formula & space group & theory & C44 [GPa] & ν (Hill average) & aggregate compressional wave velocity VP [km s⁻¹] & S-wave velocity of the polycrystalline material [km s⁻¹] & θD^el [K] \\
\hline
MgZn4Se2Te3 & R3m & MACE-MPA-0 (machine-learned potential) & 15.25 & 0.318 & 3.799 & 1.963 & 214.7 \\